r2SCAN+D3(BJ) run on Ba2Pd3AuSn4 in P-4m2, neutral Sn vacancy (site 1 of 3), 30-atom cell, from the pure elements finished: formation energy E_f = 1.99 eV